Calculated properties

compound	space group	system	theory	remark	phonon thermal conductivity at 300 K with the defect's mass mismatch but unchanged force constants [W/(m·K)]
4H-SiC	P63mc	H on C's site, 4H polytype, quasi-cubic (k) C site, charge -1, H relaxed off the site, no free-carrier scattering, 1e20 defects/cm³, averaged over directions	r2SCAN + T-matrix and Boltzmann transport	this method missed its lab check on dopants that give free carriers; rough, as a distortion around the defect is nearly unstable	410